First-principles data

Q: What does r²SCAN give for tetragonal TiSiTe (P4/nmm)?
A: The r2SCAN logarithmically averaged phonon energy ħω_log is 24.3 meV and the electron–phonon coupling constant times mean square phonon energy in r2SCAN is 175 meV².

Task: estimate the r²SCAN result for cubic WReSb (F-43m).
Answer: crystal density 14.00 g/cm³, decomposition energy (negative if stable) 319 meV per atom, E_coh 5.71 eV atom⁻¹ and DOS at EF 0.13 per eV per atom

Task: estimate the r²SCAN result for monoclinic CaZn4O5 (Cm).
Answer: volume per atom 12.7 Å³/atom

Q: What does r²SCAN give for hexagonal ScNi4B (P6/mmm)?
A: The computed bandgap energy is 0.00 eV.

Q: What does r²SCAN give for Bi2MgO6 (P42/mnm)?
A: The magnetic moment per atom is 0.00 μ_B/atom.

Task: estimate the HSE06, on the structure from r2SCAN+rVV10, of the electrons alone, at long wavelengths result for tetragonal NaInTe2 (I4/mcm).
Answer: index of refraction calculated with HSE06 2.829 and Δn (HSE06) 0.463

Q: What does HSE give for tetragonal ThZnAsN (P4/nmm)?
A: The magnetic moment per atom is 0.00 μ_B/atom.

Q: What does r²SCAN give for cubic ZrOsTe (F-43m)?
A: The low-frequency dielectric constant is 27.1.